Q: What does r²SCAN give for a •N≡Si2Ga dangling bond with an added F, near the interface of Si<sub>3</sub>N<sub>4</sub> on polar-face Al<sub>0.25</sub>Ga<sub>0.75</sub>N (1.3 Å into the a-Si<sub>3</sub>N<sub>4</sub> layer from interface 1 with the (0001) metal face of Al<sub>0.25</sub>Ga<sub>0.75</sub>N) (remark: one site in one model; the site was built around H, so may be tight; a lower structure may be missing; the passivant doesn't stay bonded at the defect; the defect moves or rebonds away from this site; not checked against measurements)?
A: The F binding energy at fixed charge state q = -1 (free-atom reference, positive = bound) is 2.85 eV, the binding energy relative to an isolated F atom (positive if bound) with the Fermi level at the valence band maximum of Al<sub>0.25</sub>Ga<sub>0.75</sub>N is 1.54 eV, the binding energy relative to an isolated F atom with the Fermi level at midgap of Al<sub>0.25</sub>Ga<sub>0.75</sub>N (positive = bound) is 3.14 eV and the binding energy with respect to free atomic fluorine for a Fermi level at the Al<sub>0.25</sub>Ga<sub>0.75</sub>N conduction-band edge (positive means favourable) is 4.59 eV.